Calculated properties

Q: What does r2SCAN ΔSCF give for an O atom (bonded to 1 Si at 1.65 Å and 2 Hf at 2.04 to 2.15 Å; bonded to the added Si; 4.6 Å into the amorphous HfO2 from the electrode's outer plane) at Si on Hf's site (3.2 Å into the amorphous HfO2 from the electrode's outer plane) in a stack of amorphous HfO2 between Ti3AlC(001) electrodes (remark: atoms' shifts narrowly missed their lab check; one small model of the interface; the stack's own moments are left out)?
A: The core-level O 1s binding-energy shift (relative to the same atom without the defect) is 1.51 eV.

Task: estimate the HSE06 on r2SCAN geometries result for an O atom (bonded to 1 In and 3 Zn; 2.80 Å from the defect) at interstitial H (charge +1; as a hydroxyl; nearest metals Zn at 2.3 Å, Zn at 2.3 Å, Zn at 2.5 Å, Zn at 2.5 Å and In at 2.6 Å) in amorphous In-Zn oxide (In:Zn = 1:3) (remark: such values missed their lab check; a learned potential made the glass; the sign means little, as η is near 1).
Answer: quadrupole coupling C_Q of ¹⁷O 1.49 MHz

Task: estimate the LAK on r2SCAN geometries result for a Zn atom (neighbours O at 1.90, 1.93 and 2.00 Å; nearest metal Zn at 2.94 Å; 2.0 Å from the defect) at an O vacancy (charge +1; the missing O was bonded to 1 Ga and 2 Zn; nearest metals Ga at 1.8 Å, Zn at 2.0 Å, Zn at 2.2 Å, In at 2.9 Å and Ga at 3.4 Å) in amorphous 5:1:3 indium-gallium-zinc oxide (remark: a learned potential made the glass; this form is never the stable one in HSE06).
Answer: net s spin on the atom (in its PAW sphere) 0.022 electrons, net p spin on the atom (in its PAW sphere) 0.032 electrons and net d spin on the atom (in its PAW sphere) 0.009 electrons

Task: estimate the LAK result for YMgZn (space group No. 189) (r2SCAN structure).
Answer: mean Fermi velocity 4.31 ×10⁵ m/s

Q: What does HSE06 give for C on Si's site next to interstitial H in beta-Si3N4 (space group P63/m) (in its lowest form at each charge) (remark: not checked against measurements)?
A: The lowest principal value of the elastic dipole (positive if it expands the crystal) (charge -3, Fermi level at the valence band top) is -4.4 eV, the middle principal value of the elastic dipole (positive if it expands the crystal) (charge -3, Fermi level at the valence band top) is 9.9 eV and the highest principal value of the elastic dipole (positive if it expands the crystal) (charge -3, Fermi level at the valence band top) is 19.8 eV.

Q: What does PBEsol give for a 6-atom Ti cluster on bare ZrN(100) (unreacted with the surface) (remark: the same calculation in r2SCAN+rVV10 missed its lab check; the program warned about an electronic state; its magnetic state differs between methods)?
A: The energy of the heaped or upright form less the flat-lying form is 0.69 eV.

Task: estimate the r2SCAN+rVV10 result for the reaction O-[C3H9Si]* + Mo(MeCp)(CO)2(NO) → O-Mo(CO)2(NO)* + [C3H9Si]MeCp (Mo(MeCp)(CO)2(NO) = dicarbonyl(methylcyclopentadienyl)(nitrosyl)molybdenum) at a full inhibitor layer of (dimethylamino)trimethylsilane (bound by SiMe3(NMe2) + H* → SiC3H9* + C2H7N; 2.7 per nm²) on amorphous Al2O3 with 7.2 OH per nm² (1.11 nm² cell) (remark: one patch of a glass that a learned potential made; the slab has a lower form).
Answer: reacting Si-C distance at the transition state 2.30 Å, reacting Mo-O distance at the transition state 2.15 Å, reacting Si-O distance at the transition state 1.85 Å, reacting Mo-C distance at the transition state (shortest of 5) 2.41 Å and reacting Mo-C distance at the transition state (longest of 5) 3.39 Å

Q: What does PBEsol give for barium-doped ZrO2 in the polar Pca2_1 phase, Ba on 3.12% of cation sites with compensating V_O on 1.56% of O sites (stress-free, one quasi-random Zr31BaO63 cell) (remark: not checked against measurements)?
A: The lattice constant a is 5.276 Å, the lattice constant b is 5.052 Å and the lattice constant c is 5.098 Å.

Task: estimate the r2SCAN-D4//ωB97X-D3(BJ) result for the gas-phase dissociative ionization e⁻ + BMe2(AsH3) → BMe2⁺ + AsH3 + 2 e⁻ (remark: not checked against measurements; the neutral has a lower form).
Answer: thermochemical threshold energy at 0 K 6.66 eV

Task: estimate the r2SCAN with a full core hole result for an O atom (neighbours Ga at 1.83 Å (which has 4 O), Ga at 1.89 Å (4 O), Zn at 2.01 Å (4 O)) in amorphous 1:3:2 indium-gallium-zinc oxide (defect-free, quenched sample 4, 1 eV broadening, energy scale calibrated to ZnO's measured peak) (remark: such values missed their lab check; a learned potential made the glass).
Answer: onset of the O K-edge absorption (where the cross-section reaches 0.25 Mb) 532.64 eV, centroid of the O K-edge absorption (over 528 to 548 eV) 538.62 eV, peak energy of the O K-edge absorption (1st of 2 peaks) 534.6 eV and peak energy of the O K-edge absorption (2nd of 2 peaks) 536.7 eV

Task: estimate the RPBE//rev-vdW-DF2 result for SiI2* → SiI* + I* on the Si-terminated NbSi2(10-12) surface (remark: the surface itself rearranges).
Answer: activation barrier from the adsorbed reactant 0.05 eV

Q: What does ωB97M-V//ωB97X-D3(BJ) give for gaseous In(CH2Ph)Cl2 (name: (benzyl)dichloroindium)?
A: The In 5s share of the extra electron's orbital in the relaxed anion is 31 %, the In 5p share of the extra electron's orbital in the relaxed anion is 28 %, the C 2p share of the extra electron's orbital in the relaxed anion is 17 %, the Cl 3p share of the extra electron's orbital in the relaxed anion is 14 %, the share of the extra electron's orbital in the relaxed anion that lies outside the free atoms' occupied shells is 7 % and the root-mean-square radius of the extra electron's orbital in the relaxed anion is 2.3 Å.